Simulation summary

Crystal & Case & Functional & Remark & Fermi level, counted upwards from the conduction band minimum, at which the ion takes two electrons and parts into a neutral O vacancy and a distant ion (charge +1) [eV] \\
\hline
amorphous indium zinc oxide (5:1 In:Zn) with one O replaced by F & O site, d(Zn–O) = 1.87, 1.91 Å and d(In–O) = 2.03 Å in the defect-free cell & HSE06 hybrid DFT & a learned potential made the glass; not checked against measurements; one site in one model & 0.96 \\
fluorine incorporated in place of oxygen in an amorphous oxide of In, Ga and Zn in the atomic ratio 1:4:1 & O site, d(Ga–O) = 1.83, 1.87 Å and d(In–O) = 2.25 Å in the defect-free cell & HISS & a learned potential made the glass; not checked against measurements; one site in one model & -0.24 \\
Cl_O defect in amorphous Ga2O3 & site: O, original coordination: 4 Ga (1.86, 1.94, 2.05, 2.08 Å) & DD-PBE0 & a learned potential made the glass; not checked against measurements; one site in one model; includes a lasting rearrangement of the glass; a lower form of another sort isn't counted & -0.97 \\
fluorine incorporated in place of oxygen in an amorphous oxide of In, Ga and Zn in the atomic ratio 3:2:1 & oxygen site, original nearest neighbors: Ga 1.97 Å, In 2.12 Å, In 2.19 Å, In 2.22 Å & r2SCAN meta-GGA & a learned potential made the glass; not checked against measurements; one site in one model & 0.93 \\
one Cl atom replacing one O atom in a-InGaZnO4 cooled at a rate of 270 K ps⁻¹ & O site, d(O–Zn) = 1.89, 1.95, 2.10 Å and d(O–In) = 2.17 Å in the defect-free cell & HSE06 hybrid DFT & a learned potential made the glass; not checked against measurements; one site in one model; includes a lasting rearrangement of the glass & 0.85 \\
F on O's site in amorphous In-Ga-Zn oxide (In:Ga:Zn = 1:1:4) & at an O site originally bonded to Ga at 1.84 Å, Ga at 1.88 Å, Zn at 2.02 Å, Zn at 2.25 Å & HSE06 hybrid DFT & a learned potential made the glass; not checked against measurements; one site in one model; includes a lasting rearrangement of the glass & 0.63 \\
amorphous indium gallium oxide (3:1 In:Ga) with one O replaced by F & original O-site coordination: 1 Ga + 2 In at 1.82, 2.23 and 2.24 Å, respectively & HSE06 hybrid DFT & a learned potential made the glass; not checked against measurements; one site in one model & 0.98 \\
amorphous gallium zinc oxide (5:1 Ga:Zn) with one O replaced by F & mean of the values at the individual sites & r2SCAN meta-GGA & a learned potential made the glass; not checked against measurements & 0.14 \\